Relaxed structures from a DFT study of F on O's site next to Li on Be's site in BeO (P63mc)

They can include metastable forms, forms that only their symmetry keeps from distorting, and reference structures, such as a clean host or a free molecule. Many lattices were held, and may come from another functional. Learned potentials proposed many of the starting structures, and made any amorphous part.

A supercell with the defect (111 Be, 1 F, 1 Li and 111 O atoms), relaxed in r2SCAN:
224
Lattice="-1.3454 -11.6513 4.3706 -9.4176 -6.9908 -4.3706 9.4176 2.3303 -8.7411" pbc="T T T"
O -0.001 -7.767 -11.461
O -1.344 -5.435 -11.459
O 1.347 -5.437 -11.458
O 2.687 -3.107 -11.467
Be -0.007 -6.219 -10.929
Be 1.333 -3.887 -10.934
O -1.342 -13.205 -9.274
O 0.002 -10.875 -9.275
O -1.348 -8.545 -9.274
O 1.341 -8.548 -9.278
O -2.69 -6.212 -9.274
O -0.002 -6.215 -9.276
O 2.684 -6.227 -9.275
F 3.902 -3.961 -9.324
O 1.331 -3.883 -9.275
O 5.373 -1.394 -9.329
Be 6.712 -0.761 -8.752
Be -1.347 -14.754 -8.744
Be -0.002 -12.424 -8.744
Be -1.345 -10.099 -8.737
Be 1.342 -10.101 -8.743
Be -2.692 -7.766 -8.736
Be -0.007 -7.772 -8.742
Be 2.679 -7.791 -8.739
Be 4.028 -5.577 -8.697
Be -4.036 -5.438 -8.741
Be -1.351 -5.439 -8.741
Be 1.331 -5.446 -8.734
Li 5.426 -3.081 -8.745
Be 2.567 -3.045 -8.697
O -1.345 -14.758 -7.09
O -2.69 -12.432 -7.083
O -0.002 -12.428 -7.09
O 2.677 -12.418 -7.106
O -4.036 -10.099 -7.086
O -1.343 -10.096 -7.085
O 1.341 -10.093 -7.093
O 4.036 -10.095 -7.091
O -5.384 -7.765 -7.081
O -2.688 -7.765 -7.084
O -0.001 -7.766 -7.092
O 2.689 -7.767 -7.091
O 5.383 -7.766 -7.093
O -4.036 -5.437 -7.087
O -1.346 -5.436 -7.091
O 1.344 -5.437 -7.091
O 4.033 -5.438 -7.1
O 6.73 -5.442 -7.088
O 0 -3.108 -7.092
O 2.689 -3.11 -7.1
O 8.073 -3.109 -7.089
O 4.034 -0.772 -7.087
O 6.724 -0.775 -7.089
O 5.372 -3.112 -6.944
Be -2.695 -15.537 -6.557
Be -4.035 -13.207 -6.552
Be -1.347 -13.203 -6.555
Be 1.348 -13.192 -6.564
Be -5.38 -10.875 -6.555
Be -2.691 -10.874 -6.557
Be -0.001 -10.871 -6.556
Be 2.687 -10.867 -6.553
Be -4.034 -8.546 -6.561
Be -1.345 -8.544 -6.554
Be 1.341 -8.544 -6.553
Be 4.038 -8.544 -6.553
Be -5.38 -6.212 -6.556
Be -2.691 -6.214 -6.554
Be -0.005 -6.216 -6.554
Be -1.348 -3.884 -6.555
Be 8.063 -1.559 -6.563
Be 6.724 0.771 -6.559
Be 2.684 -6.218 -6.545
Be 5.396 -6.211 -6.55
Be 1.338 -3.888 -6.545
Be 4.055 -3.873 -6.524
Be 6.714 -3.875 -6.543
Be 5.382 -1.569 -6.542
Be 2.701 -1.544 -6.549
O -5.381 -15.536 -4.905
O -2.696 -15.535 -4.905
O -6.717 -13.205 -4.903
O -4.034 -13.205 -4.902
O -1.344 -13.205 -4.903
O 1.346 -13.214 -4.908
O -5.381 -10.875 -4.903
O -2.691 -10.875 -4.904
O -0.001 -10.873 -4.905
O 2.672 -10.84 -4.906
O 5.396 -10.841 -4.907
O -6.728 -8.545 -4.904
O -4.037 -8.547 -4.909
O -1.344 -8.544 -4.906
O 1.34 -8.535 -4.905
O 4.036 -8.534 -4.906
O 6.731 -8.535 -4.905
O -5.379 -6.212 -4.893
O -2.691 -6.211 -4.902
O 0.001 -6.212 -4.908
O 2.69 -6.214 -4.905
O 5.381 -6.21 -4.904
O -1.344 -3.881 -4.911
O 1.343 -3.884 -4.905
O 4.019 -3.894 -4.878
O 6.739 -3.892 -4.878
O 2.693 -1.558 -4.903
O 5.381 -1.539 -4.877
Be -6.725 -14.759 -4.371
Be -4.042 -14.758 -4.369
Be -1.37 -14.756 -4.368
Be -5.379 -12.429 -4.37
Be -2.692 -12.426 -4.37
Be -0.005 -12.414 -4.369
Be 2.713 -12.399 -4.374
Be -6.729 -10.103 -4.373
Be -4.035 -10.101 -4.373
Be -1.346 -10.096 -4.371
Be 1.342 -10.085 -4.367
Be 4.037 -10.09 -4.374
Be 6.729 -10.09 -4.37
Be -8.075 -7.77 -4.374
Be -5.38 -7.781 -4.393
Be -2.688 -7.77 -4.374
Be -0.002 -7.764 -4.368
Be 2.689 -7.767 -4.368
Be 5.382 -7.764 -4.37
Be -4.022 -5.428 -4.37
Be -1.341 -5.433 -4.37
Be 1.345 -5.437 -4.367
Be 4.034 -5.439 -4.359
Be 6.73 -5.435 -4.364
Be -0.002 -3.107 -4.368
Be 2.688 -3.11 -4.359
Be 5.383 -3.107 -4.377
Be 1.349 -0.781 -4.37
Be 4.039 -0.775 -4.363
O -8.071 -17.089 -2.717
O -6.726 -14.758 -2.719
O -4.037 -14.758 -2.72
O -8.07 -12.428 -2.718
O -5.38 -12.427 -2.72
O -2.689 -12.429 -2.721
O 0.003 -12.431 -2.721
O -6.727 -10.099 -2.72
O -4.037 -10.099 -2.719
O -1.343 -10.104 -2.723
O 1.343 -10.095 -2.717
O 4.036 -10.096 -2.721
O -5.383 -7.771 -2.726
O -2.69 -7.783 -2.735
O 0 -7.767 -2.719
O 2.691 -7.767 -2.719
O 5.382 -7.767 -2.719
O -4.04 -5.439 -2.695
O -1.334 -5.432 -2.735
O 1.351 -5.436 -2.722
O 4.038 -5.441 -2.713
O -2.681 -3.098 -2.735
O 0.003 -3.105 -2.72
O 2.689 -3.106 -2.713
O 1.347 -0.778 -2.719
Be -5.386 -6.217 -2.357
Be -8.074 -15.532 -2.191
Be -5.382 -15.534 -2.185
Be -9.423 -13.203 -2.189
Be -6.727 -13.204 -2.186
Be -4.036 -13.204 -2.185
Be -1.345 -13.204 -2.183
Be -8.078 -10.879 -2.189
Be -5.381 -10.878 -2.186
Be -2.687 -10.877 -2.187
Be 0.003 -10.875 -2.183
Be 2.692 -10.875 -2.185
Be -6.735 -8.555 -2.193
Be -1.341 -8.551 -2.183
Be -4.024 -8.549 -2.194
Be 1.346 -8.543 -2.183
Be 4.035 -8.546 -2.186
Be -2.656 -6.232 -2.167
Be 0.005 -6.212 -2.181
Be 2.693 -6.215 -2.181
Be -1.347 -3.884 -2.184
Be 1.344 -3.884 -2.182
Be -4.034 -3.844 -2.167
Be 0 -1.554 -2.185
Be 2.689 -1.555 -2.185
O -2.558 -6.301 -0.588
O -9.418 -17.866 -0.535
O -8.074 -15.534 -0.539
O -5.381 -15.535 -0.533
O -6.726 -13.202 -0.537
O -4.035 -13.202 -0.538
O -1.344 -13.206 -0.536
O -5.382 -10.874 -0.534
O -2.689 -10.878 -0.537
O 0.006 -10.885 -0.534
O 2.691 -10.874 -0.531
O -1.326 -8.578 -0.536
O -4.043 -8.54 -0.537
O 1.352 -8.548 -0.533
O 0.035 -6.217 -0.536
O -1.347 -3.884 -0.539
O 1.347 -3.883 -0.533
O 0.002 -1.551 -0.534
Be -8.083 -17.081 -0.022
Be -6.729 -14.754 -0.004
Be -4.032 -14.754 -0.001
Be -5.38 -12.431 0.001
Be -2.689 -12.43 0
Be -4.027 -10.111 0.001
Be -1.336 -10.108 0.001
Be 1.349 -10.1 0
Be -2.655 -7.763 -0.004
Be 0.006 -7.77 -0.005
Be -1.339 -5.457 -0.011
Be 1.353 -5.439 0.001
Be -0.008 -3.112 -0.002
O -2.687 -12.424 1.648
O 0.001 -7.768 1.649
O -1.342 -10.101 1.652
Be -4.032 -13.201 2.189
Be -2.687 -10.874 2.186
Be -0.001 -10.876 2.182
Be -1.344 -8.542 2.184
